DFT results

Calculations on an O atom (bonded to 1 Ga and 2 Zn at 1.80 to 2.03 Å) in amorphous 1:1:2 indium-gallium-zinc oxide (pristine, quenched model 5) with HSE06 on r2SCAN geometries (remark: such values missed their lab check; a learned potential made the glass) yield a ¹⁷O NMR quadrupolar coupling parameter C_Q of 4.85 MHz.

Calculations on initially bare amorphous InGaZnO4, after replacing 0.9 O per nm² by 2 Br each (1.16 nm² cell) with RPBE//r2SCAN+rVV10 (remark: one patch of a glass that a learned potential made) yield an E_vac(modified) − E_vac(unmodified), each relative to the potential deep in the slab of 0.12 eV.

Calculations on an isolated system of one neutral fluorine atom and one neutral cadmium atom (lowest electronic state found, head-on collision, vs. center-of-mass energy) with scalar-relativistic MP2 (remark: not checked against measurements) yield a classical turning point at 1000 eV of 0.4769 angstrom and a classical turning point at 3000 eV of 0.3104 angstrom.

With ωB97M-V//ωB97X-D3(BJ), we obtain for gaseous SiEtCl (name: chloro(ethyl)silicon) a Si 3p component of the MO hosting the attached electron after geometry relaxation of the anion of 88 %, a Cl 3p component of the MO hosting the attached electron after geometry relaxation of the anion of 6 % and a r.m.s. radius of the attached electron's orbital in the geometry-optimised anion of 2.1 angstrom.

With r2SCAN meta-GGA, we obtain for cleavage on the (0001) plane of Al2O3 [R-3c] (corundum-type structure, cut between atomic planes 0.48 Å apart, with Al outermost on both sides) (remark: not checked against measurements) a relaxed W_sep (1×1 cell, total for the two surfaces) of 3.81 J m-2, a rigid decohesion energy (sum over both surfaces, no relaxation) of 8.01 J m-2, an ideal cleavage strength (rigid separation) of 55.1 GPa, a displacement jump at peak traction of 0.54 angstrom and an unrelaxed cleavage energy per broken bond of 1.63 eV.

Calculations on the formation of [WO2Cl(OH)(H2O)2] and H2O from [WO2(OH)2(H2O)2], Cl⁻ and H⁺ in aqueous solution with PBE0-D3(BJ)/SMD//B3LYP-D4 with no outer waters and a literature proton hydration energy (remark: not checked against measurements, and ωB97M-V/SMD's mean absolute error on binding constants is 8.1 log units) yield a log K at 25 °C of 6.3.

Calculations on interstitial Ni in Al3Ni [Pnma] (in an open site, not as a dumbbell, lowest such form found) with PBEsol + dilute-defect thermodynamics (remark: not checked against measurements) yield an effective formation energy at 300 °C in the stoichiometric crystal of 1.16 eV, an effective defect formation energy E_f,eff from the local Arrhenius slope of concentration at 300 °C, off-stoichiometric with 0.2 at.% excess Al of 2.21 eV and an effective defect formation energy E_f,eff from the local Arrhenius slope of concentration at 300 °C, off-stoichiometric with 0.2 at.% excess Ni of 0.37 eV.

With ωB97M-V/SMD//B3LYP-D4, we obtain for the P-O bond-breaking step in PSG wet etching by aqueous OH⁻ (cluster model PO(OH)2-OPO(OH)2) (3 additional explicit water molecules, 1 M etchant, dissociative pathway) (remark: this method missed its lab check; no saddle was found, so a constrained structure stands in for it; in ωB97M-V/SMD it lies below a neighboring minimum, so is no barrier from that side) a Gibbs energy of the first transition state relative to the separated reactants (P-O breaks and 3 H transfers, 25 °C) of -7.4 kJ/mol and a ΔG_TS2 relative to the free reactants (P-O bond forming, T = 25 °C) of -6.1 kJ/mol.

Calculations on a substitutional nitrogen impurity at the oxygen site in wurtzite zinc oxide [P6_3mc] (charge +1, spin 1, about C1 symmetry, nucleus: O with 4 Zn at 1.96 to 1.98 Å, 3.14 Å from the atom with the most spin) with r2SCAN on HSE06 geometries (remark: this charge is never the stable one) yield a C_Q(¹⁷O) of -0.47 MHz and a spin density integrated over the atom's Voronoi cell of 0.036 electrons.

Calculations on an In atom (bonded to 6 O; 3.29 Å from the defect) at interstitial H (charge -1; as H on metal; nearest metals Zn at 1.7 Å, In at 2.0 Å, Zn at 2.7 Å, In at 2.8 Å and In at 3.2 Å) in amorphous InZnO_x (In/Zn = 2/1) with r2SCAN meta-GGA (remark: such values missed their lab check, which had only other elements; a learned potential made the glass; usually not the lowest form at this charge) yield a ¹¹⁵In quadrupolar coupling constant C_Q of 111 MHz and an EFG asymmetry parameter η of 0.47.

With r2SCAN+rVV10, we obtain for the etch step (*O)SiF3 + CF4(g) → *OCF3 + SiF4(g) (CF4 breaking the last Si-O back bond; once the site has reacted with 2 HF) on OH-functionalized amorphous SiO2 at 4.1 OH/nm² (Si site with initial Si-F bond lengths of 1.56, 1.57 and 1.57 Å and Si-O of 1.60 Å, cleavage of the 1.60 Å bond, 1.45 nm² surface cell) (remark: one patch of a glass that a learned potential made; one site of one small amorphous model; the surface is metastable, as it has a lower form) a Si-F distance at the transition state (a bond that the reaction forms) of 1.68 Å, a O-C distance at the transition state (a bond that the reaction forms) of 2.59 Å, a fluorine–carbon separation in the transition state for the bond that breaks of 2.37 angstrom and a silicon–oxygen separation in the transition state for the bond that breaks of 1.68 angstrom.

With r2SCAN+rVV10, we obtain for the reaction Si-O + H2S → Si-SH + H-O of one molecule with one Si-O bond in organosilicate glass (SiCOH) with two methyl groups to three Si (modelled as Si27C18O45H54) (at one 1.64 Å bond picked for a low product, with the attacked Si bonded to 3 O and 1 C, and the leaving O to 2 Si at an angle of 134° to the bond, with the molecule beside it, before it reacts) (remark: the glass is a bond-switching model) a q_Bader(attacked Si) of 3.16 e, a net Bader charge on the departing O of -1.64 e, a Bader charge q of the S from the incoming molecule of 0.02 e and a q_Bader(transferred H) of 0.00 e.

With PBE0-D3(BJ)//ωB97X-D3(BJ), we obtain for the ligand-exchange pathway from WF6 + SiH2Cl2 to WHF5 + SiHCl2F in the gas phase (remark: not checked against measurements) a ΔH‡ (298 K, singlet path, vs. separated reactants) of 98.9 kJ/mol.

Calculations on HfI4 adsorbed on clean Co(0001) (0.84 nm² supercell) with transition-state theory on rev-vdW-DF2//r2SCAN+rVV10 (remark: this method missed its lab check on desorption) yield an activation energy for molecular desorption from the Arrhenius equation at 250 °C of 3.90 eV, a log10 of the rate coefficient for molecular desorption in s⁻¹ at 150 °C of -29.1, a log10 of the rate coefficient for molecular desorption in s⁻¹ at 250 °C of -20.2, a log10 of the rate coefficient for molecular desorption in s⁻¹ at 350 °C of -14.2 and a log10 of the rate coefficient for molecular desorption in s⁻¹ at 450 °C of -9.8.

With ωB97M-V without VV10//ωB97X-D3(BJ), we obtain for gaseous BMe(AsH3) (name: (arsine)(methyl)boron) (remark: not checked against measurements; a ground state's spin is unsure) an α_iso (static, electronic) of 11.8 Å3.

Calculations on gaseous Ru(CO)2 (name: dicarbonylruthenium) with binary-encounter-Bethe (BEB) theory on Hartree-Fock orbitals with an ωB97M-V threshold (remark: not checked against measurements; Hartree-Fock's electronic state may differ from DFT's) yield a total cross section for ionization by electron impact at 50 eV of 10.7 Å², a total cross section for ionization by electron impact at 70 eV of 11.5 Å², a total cross section for ionization by electron impact at 100 eV of 11.5 Å², a total cross section for ionization by electron impact at 200 eV of 9.62 Å², a total cross section for ionization by electron impact at 500 eV of 5.92 Å² and a total cross section for ionization by electron impact at 1000 eV of 3.66 Å².

Calculations on the reaction RuO2H2(g) → Ru(O)H2(g) + O(g) with r2SCAN-D4//ωB97X-D3(BJ) (remark: not checked against measurements) yield a D_0 of 5.62 eV.

Calculations on the etch step (*Si)2(*SiH)SiH + H2O(g) + H2O(g) → (*Si)2(*SiH)Si(OH) + H2(g) + H2O(g) (H2O replacing H, with a second H2O as the proton's relay) on dimer-reconstructed Si(100)-(2×1) surface with each dimer atom capped by one H (1.18 nm² surface cell) with transition-state theory on ωB97M-V//r2SCAN+rVV10 (remark: r2SCAN+rVV10 missed its lab check on barriers) yield a log10 of the unimolecular rate constant in s⁻¹ at 25 °C, adsorbed state to transition state of -13.9, a log10 of the unimolecular rate constant in s⁻¹ at 250 °C, adsorbed state to transition state of -3.6 and a log10 of the unimolecular rate constant in s⁻¹ at 600 °C, adsorbed state to transition state of 1.7.

With PBE0-D3(BJ)//ωB97X-D3(BJ), we obtain for gaseous Mo(EtCp)H2⁻ (quintet, anion of: (ethylcyclopentadienyl)dihydridomolybdenum) (remark: a ground state's spin is unsure) a triplet–quintet electronic energy gap, E(triplet) − E(quintet) of 0.17 eV.

With r2SCAN+rVV10, we obtain for the reaction Si-O + H2 → Si-H + H-O of one molecule with one Si-O bond in non-crystalline Si2N2O (molecular precursor state at one scissile bond of 1.63 Å, chosen for a low-energy TS, Si to be attacked linked to 3 O and 1 N, leaving-group O linked to 2 Si at 120° to that bond) (remark: a learned potential made the glass) a d(Si–O) between the attacked and leaving atoms of 1.63 angstrom, a distance between the attacked Si and the attacking H of the molecule of 3.17 angstrom, a distance between the molecule's attacking and transferred hydrogen atoms of 0.75 angstrom and a distance between the leaving-group oxygen and the transferring hydrogen of 2.71 angstrom.

With HSE06 (partly with r2SCAN force constants) + T-matrix, we obtain for a substitutional platinum impurity at the carbon site in 4H-silicon carbide (4H, C(k) site, neutral charge state) (remark: not checked against measurements; from a small supercell, whose images affect the defect strongly) a resonant frequency of phonon–defect scattering of 3.2 THz.

With ωB97M-V/SMD//B3LYP-D4, we obtain for Si–O bond cleavage in Si(OH)F2-OSiH3 (a cluster model of SiO2) by aqueous F⁻ in the presence of NH4⁺ (3 additional explicit water molecules, 1 M preassociated etchant, associative pathway) (remark: this method missed its lab check) an in vacuo electronic energy contribution to the free energy of activation at 25 °C of 99.3 kJ/mol, an implicit-solvent correction to the activation free energy at 25 °C of -36.3 kJ/mol, a contribution of the zero-point energy change to the free energy of activation at 25 °C of -10.8 kJ/mol, a thermal enthalpy component of the free energy barrier at 25 °C of -6.6 kJ/mol and a −TΔ‡S (25 °C) of 14.4 kJ/mol.

Calculations on a surface O atom (bonded to 2 H and Hf; donating an H bond to Cl, donating an H bond to O; 1.2 Å below the adsorbate-free surface's top heavy atom) beside intact adsorbed BCl3 on amorphous HfO2 with 6.7 OH per nm² (coverage 0.84 per nm²) with r2SCAN+rVV10 (remark: one small patch, and a learned potential made the glass; a bond of the surface opens) yield a length of the shortest oxygen–hydrogen bond of 0.98 angstrom, a longest O–H bond length of 1.03 angstrom, an O–Hf bond length of 2.14 angstrom, a donated H-bond length (H···O) of 1.54 angstrom and a donated H-bond length (H···Cl) of 2.05 angstrom.

With HSE06 hybrid DFT, we obtain for defect complex of an oxygen vacancy and an added hydrogen atom near the a-HfO2/a-In2O3 heterointerface (d_int = 6.5 Å (in a-In2O3, from interface #1)) (remark: one site in one model; a lower structure may be missing; the passivant doesn't stay bonded at the defect; a nearby site is lower; a lower state of another sort isn't counted; its depth differs with its charge; not checked against measurements) a H binding energy with E_F at the valence band edge of a-In2O3 (free-atom reference, positive = bound) of 5.84 eV, a detachment energy of hydrogen as a free atom when the Fermi level lies at midgap of amorphous In2O3 of 4.82 eV and an E_bind of H (isolated-atom reference, positive = stable against loss of the atom), E_F at the amorphous In2O3 CBM of 3.80 eV.